Simulation summary

With r2SCAN+rVV10, we obtain for the etch step *Zn + *OH + HF(g) → *Zn-F + H2O(g) (HF turning OH into H2O) on hydroxylated wurtzite ZnO(0001), with 5.6 bridging OH per nm² (1.08 nm² surface cell) (remark: the polar slab has an unscreened field; the saddle covers only a later part of the step) a Zn-F separation at the saddle point (bond formed in the reaction) of 2.55 Å, an O-H separation at the saddle point (bond formed in the reaction) of 1.01 Å, a r(F-H) at the TS, bond broken of 1.56 Å, an O–Zn separation at the saddle point (shortest of 3 bonds broken in the reaction) of 2.05 Å, a length of the longest of 3 scissile O-Zn bonds in the transition-state geometry of 3.63 Å and an ω$_{imag}$ at the TS, lower bound on its absolute value of 66 cm-1.